Calculated properties

Task: estimate the DFT (r2SCAN) result for Er1 Ni2 P2(103) [I4/mmm, No. 139] (no spin).
Answer: work function 4.06 eV

Q: What does Boltzmann equation in r2SCAN+rVV10 give for Ag1 Cu1 Ge1 Te4 Zn1 [I-4, No. 82]?
A: The ratio of coherence conductivity κ_c to total lattice thermal conductivity κ_L at 300 K (BTE with the r2SCAN functional) is 2.64 % and the r2SCAN BTE mode-averaged phonon linewidth normalized by frequency at 300 K is 2.08 %.

Task: estimate the DFT (r2SCAN) result for Mn6O11(OH) [Cc].
Answer: largest atom-resolved magnetic moment 2.96 μB, magnetisation μ_0M 0.00 T and energy gain of the FM state over the most stable alternative spin configuration -33 meV per magnetic atom

Task: estimate the hybrid DFT (HSE06) result for rocksalt BaTe [Fm-3m, No. 225].
Answer: aa component of the lattice thermal conductivity tensor at 300 K (phonon Boltzmann equation, DFT-HSE06) 7.39 W/m-K, κ_L along b at 300 K (BTE, HSE06) 7.39 W/m-K, HSE06 κ_ph(300 K) along the crystallographic c axis from the Peierls–Boltzmann equation 7.39 W/m-K, phonon mean free path at which the normalized cumulative κ_L reaches 0.5 (BTE with HSE06, T = 300 K) 34.1 nm, directionally averaged lattice thermal conductivity κ_L of the isotopically pure crystal at 300 K from the HSE06 phonon BTE 7.57 W/m-K and four-phonon scattering fraction for heat-carrying phonons at 300 K (BTE, HSE06) 22.5 %

Task: estimate the DFT (r2SCAN) result for Dy2 O2 Pb1(103) [I4/mmm, No. 139].
Answer: work function 3.37 eV

Q: What does perturbation theory (r2SCAN) give for Ag2 B1 Ga1 O4 [I-4, No. 82]?
A: The ε_inf specified in the AMSET settings is 4.5.

Task: estimate the DFT (r2SCAN) result for B5 Dy9 S21 [R3, No. 146].
Answer: cell volume per atom 19.6 Å³ per atom

Task: estimate the r2SCAN, harmonic result for Hf1 La1 O6 Sb1 [P312, No. 149].
Answer: lowest zone-centre optical mode frequency calculated with r2SCAN (negative if imaginary) 98 1/cm, r2SCAN frequency of the highest-lying Γ phonon before the LO-TO correction 660 1/cm, softest cell-doubling zone-boundary phonon in r2SCAN (imaginary frequencies given as negative) 25 1/cm, phonon ω_min (r2SCAN, negative if imaginary, else 0) 0 1/cm, highest frequency in the r²SCAN phonon dispersion 683 1/cm and mean vibrational frequency from the r²SCAN functional 347 1/cm

Q: What does hybrid DFT (HSE06) give for sulvanite-type Cu3TaS4 [P-43m, No. 215]?
A: The cell volume per atom is 21.7 Å³ per atom.

Q: What does r2SCAN+rVV10 give for Tm4S3 [R-3m]?
A: The cell volume per atom is 21.5 Å³ per atom.

Task: estimate the HSE06 with spin-orbit coupling where it matters, at 300 K result for As2 S6 Sn1 [R3, No. 146].
Answer: hole density-of-states effective mass (HSE06) 3.29 m0

Task: estimate the hybrid DFT (HSE06) result for Mg2SnSiP4 [I-4].
Answer: theoretical band gap 2.33 eV

Task: estimate the r2SCAN+U result for Cr1 O6 Y2 [I-42m, No. 121].
Answer: static relative permittivity 12.5

Task: estimate the Boltzmann equation in r2SCAN result for Ca2 Cd1 Hg1 Se4 [I-42m, No. 121] (temperature: 300).
Answer: average κ_L at 300 K (BTE, r2SCAN) 1.05 W/m-K, lattice thermal conductivity along the least conductive direction at 300 K (BTE, r2SCAN) 0.68 W/m-K, max/min LTC anisotropy at 300 K (DFT-r2SCAN + BTE) 1.81, r2SCAN BTE mode-averaged phonon linewidth normalized by frequency at 300 K 3.70 % and ratio of coherence conductivity κ_c to total lattice thermal conductivity κ_L at 300 K (BTE with the r2SCAN functional) 11.00 %

Task: estimate the HSEsol result for Cu2 Si1 Te3 [Cc, No. 9].
Answer: cell volume per atom 25.4 Å³ per atom

Task: estimate the r2SCAN+rVV10 result for B2 Co3 Zr1 [P6/mmm, No. 191].
Answer: energy width of the hyperbolic regime 0.00 eV, CIELAB chroma 4, L* 79, a* 3, b* value 3 and minimum principal-axis plasma energy ħω_p,min 2.96 eV